Calculated properties

compound	symmetry	case	functional	remark	result
NbS2F2	P-1	sheet, 1 layer	r2SCAN+D3(BJ)	-	electron affinity 3.80 eV
Mn$_2$GeI$_6$	P$\bar{3}$1m	-	LDA	not the ground state	maximum local spin moment 4.203 μ_B
TlGeI3	Pnma	neutral Ge vacancy, 40-atom cell, from the pure elements	HSE	doubtful: it includes the strain energy of another functional's geometry	formation enthalpy 1.84 eV
SrThCl6	R-3	(10-10) surface, 7.8 Å film	GGA-PBEsol	-	average nearest-neighbor distance 2.690 angstrom; z$_{max}$ − z$_{min}$ of the slab's atomic positions 8.826 angstrom; shortest interatomic distance 2.534 angstrom